We ran GGA-PBEsol on neutral Te on the Ag site (Te<sub>Ag</sub>) (site 2 of 2) in Rb<sub>2</sub>Ag<sub>2</sub>ZrSe<sub>2</sub>Te<sub>2</sub> (#5) (36-atom host supercell, chemical potentials taken from the elemental phases) and found that its defect formation enthalpy ΔH<sub>f</sub> is 1.56 eV.
We ran PET-MAD-S 1.6 (machine-learned potential) on a neutral vacant Pt site (Va<sub>Pt</sub>) (next to 1 As, 7 Cu and 4 Pt) in Pt<sub>6</sub>Cu<sub>5</sub>As (#71) (36-atom host supercell, chemical potentials taken from the elemental phases) and found that its defect formation enthalpy ΔH<sub>f</sub> is 1.30 eV.
When neutral vanadium on the Ir site in V<sub>6</sub>IrAl (#200) (32-atom host supercell, chemical potentials taken from the elemental phases) is calculated with optB88-vdW (remark: doubtful: it includes the strain energy of another functional's geometry), the defect formation enthalpy ΔH<sub>f</sub> is 2.06 eV.
When a neutral Cr interstitial (Cr<sub>i</sub>) in CrSnO<sub>4</sub> (#119) (30-atom host supercell, chemical potentials taken from the elemental phases) is calculated with r²SCAN (remark: doubtful), the defect formation enthalpy ΔH<sub>f</sub> is -3.65 eV.
We ran SevenNet-l3i5+D3(BJ) (machine-learned potential) on a neutral vacant O site (Va<sub>O</sub>) in a sheet of CaOCl (24-atom host supercell, chemical potentials taken from the elemental phases) and found that its defect formation enthalpy ΔH<sub>f</sub> is 0.94 eV.
We ran BEEF-vdW on a neutral vacant Pb site (Va<sub>Pb</sub>) in PbOsO<sub>3</sub> (#141) (40-atom host supercell, chemical potentials taken from the elemental phases) (remark: doubtful: it includes the strain energy of another functional's geometry) and found that its defect formation enthalpy ΔH<sub>f</sub> is 0.72 eV.
When neutral Ag on the Rb site (Ag<sub>Rb</sub>) in Rb<sub>2</sub>ScAgF<sub>6</sub> (#225) (30-atom host supercell, chemical potentials taken from the elemental phases) is calculated with r²SCAN (remark: doubtful: the cell's symmetry or starting geometry may have kept it from a lower structure), the defect formation enthalpy ΔH<sub>f</sub> is 4.82 eV.
When a neutral Na vacancy in Na2Ga2SSe3 (C2) (48-atom cell, from the pure elements) is calculated with r²SCAN (remark: doubtful: it includes the strain energy of another functional's geometry), the defect formation enthalpy ΔH<sub>f</sub> is 3.40 eV.
We ran r²SCAN+rVV10 on neutral C at an interstitial site (C<sub>i</sub>) in V<sub>5</sub>Co (#65) (36-atom host supercell, Co-rich regime) and found that its defect formation enthalpy ΔH<sub>f</sub> is -0.82 eV.
When a neutral Mg vacancy (13-fold site) in Mg2ZrRh (P4mm) (32-atom cell, from the pure elements) is calculated with DFT-LDA (remark: doubtful: it includes the strain energy of another functional's geometry), the defect formation enthalpy ΔH<sub>f</sub> is 1.96 eV.
When a neutral vacant H site (Va<sub>H</sub>) in Cs<sub>2</sub>NaScH<sub>6</sub> (#225) (40-atom host supercell, chemical potentials taken from the elemental phases) is calculated with HSE, the defect formation enthalpy ΔH<sub>f</sub> is 1.26 eV.
When a neutral vacant Si site (Va<sub>Si</sub>) in TaSiTe (#129) (24-atom host supercell, chemical potentials taken from the elemental phases) is calculated with HSE (remark: doubtful: it includes the strain energy of another functional's geometry), the defect formation enthalpy ΔH<sub>f</sub> is 2.93 eV.